Computed values

Q: What does r²SCAN give for a neutral Ag monovacancy in AgAuSn [F-43m, No. 216] (24-atom cell)?
A: The mean outward displacement of first-shell atoms from the defect site is -0.088 Å and the maximum displacement of a host atom from its unrelaxed position is 0.088 Å.